First-principles data

According to HSE06, Sr3MoO6 (P21/c) has a calculated least direct gap of 3.75 eV. At the r2SCAN level, triclinic Ca4Sc7HfZr4AsS23 (P1, #1) shows an electronic permittivity by r2SCAN of 6.59.